Simulation summary

According to r²SCAN+rVV10, a short-circuited TiN(111)/ZrO₂(001)/TiN(111) capacitor with a polar Pca2_1 film and Ti-terminated electrodes (6 cation planes thick, rock-salt TiN strained to fit the film, abrupt single-domain model, polarization counted from cubic fluorite, at the interface that the polarization points toward) (remark: not checked against measurements; the film reconstructed here) has an areal density of O(film)–Ti(electrode) contacts of 22.5 per nm², a closest O(film)···Ti(electrode) contact of 2.01 Å, a mean interfacial bond length between film O and electrode Ti of 2.16 Å, an areal density of Zr(film)–Ti(electrode) contacts of 23.8 per nm², a closest Zr(film)···Ti(electrode) contact of 2.74 Å and a mean interfacial bond length between film Zr and electrode Ti of 3.24 Å. According to r²SCAN with HSE06 band edges, a Ta_Al center in α-Al₂O₃ has a max. stable charge state q of 2 e. At the LC-ωPBE-D3(BJ)/SMD//B3LYP-D4 level, silicon oxidation by aqueous HOCl in the cluster approximation (Si-Si bond of Si(SiH₃)₂(OH)-SiH₃) (etchant conc. 1 M, single-step oxidation, 3 added explicit H₂O) (remark: this method missed its lab check) shows a Gibbs free energy of the reactant complex relative to the separated reactants at 25 °C of 20.9 kJ/mol, a Gibbs energy of the transition state relative to the separated reactants (2 Si-O bonds form, Si-Si breaks, O-Cl breaks and 2 H transfers, 25 °C) of 83.5 kJ/mol and a product-complex free energy at 25 °C, referenced to the free reactants of -427.4 kJ/mol. According to ωB97X-D3(BJ), a gas-phase ligand-exchange intermediate (reactants TaBr₅ + AlH₃, products TaHBr₄ + AlH₂Br) (singlet state, old and new bonds both present) has a ΔS with respect to the free reactants at 298 K and 1 bar of -146.6 J/(mol K), a tantalum–aluminum interatomic distance for the additional bond joining the reactants of 3.10 Å, a MBO(Ta–Al) for the additional bond between reactants 1 and 2 of 0.20 and a Hirshfeld charge of the first reactant fragment of 0.09 e. According to r²SCAN ΔSCF on r²SCAN+rVV10 geometries, a Cl atom (bonded to Al) of intact adsorbed AlMeCl2 on bare Ir(111) (coverage 0.98 per nm²) (remark: not checked against measurements) has a core-level Cl 2p3/2 binding-energy shift (relative to Cl bonded to Al in gaseous AlMeCl2, after adding the adsorbate-free surface's work function) of -2.06 eV, an initial-state part of the Cl 2p3/2 shift (relative to Cl bonded to Al in gaseous AlMeCl2, after adding the adsorbate-free surface's work function) of -0.08 eV and a final-state (screening) part of the Cl 2p3/2 shift (relative to Cl bonded to Al in gaseous AlMeCl2, after adding the adsorbate-free surface's work function) of -1.98 eV. According to RPBE on rescaled r²SCAN geometries, the V_Ti–P complex in tetragonal TiAl in P4/mmm (remark: not checked against measurements; run without spin, though r2SCAN would give the crystal moments) has a log₁₀(N_vac/N_host) for a trapped P fraction of 0.5 at T = 100 °C of -42.2, a log₁₀(N_vac/N_host) for a trapped P fraction of 0.5 at T = 400 °C of -24.4 and a log₁₀(N_vac/N_host) for a trapped P fraction of 0.5 at T = 800 °C of -16.1. According to r²SCAN+rVV10, the reaction Hf-O + NH3 → Hf-NH2 + H-O of one molecule with one Hf-O bond in non-crystalline HfO₂ (at the saddle point of the reaction at a single typical 2.25 Å bond, target Hf 6-fold coordinated by O, leaving O 3-fold by Hf at 106° and 140° to the bond) (remark: a learned potential made the glass; other bonds change too; the attacked bond doesn't fully break) has a Bader atomic charge Q of the attacked hafnium centre of 2.61 e, a Bader effective charge of the departing O atom of -1.28 e, a net atomic charge of the molecule's N from Bader analysis of -1.51 e and a Bader effective charge of the H atom that undergoes transfer of 0.54 e. At the harmonic transition-state theory on rev-vdW-DF2 level, the conversion of surface-bound NH₃ to surface-bound NH₂ and one H adatom on Ru(0001) with acac preadsorbed at an areal density of 1.9 nm⁻² (1.59 nm² cell, acac: acetylacetonate) (remark: this method missed its lab check on clean surfaces' barriers; the barrier may be too high, as the path starts above the reactants' lowest state) shows a log10 of the forward rate constant in s⁻¹ at 200 °C of -2.1, a log10 of the forward rate constant in s⁻¹ at 300 °C of 0.7, a log10 of the forward rate constant in s⁻¹ at 400 °C of 2.8 and a log₁₀(k_−1/s⁻¹), reverse step, per site with θ = 1 for each reacting adsorbate, T = 300 °C of 1.9.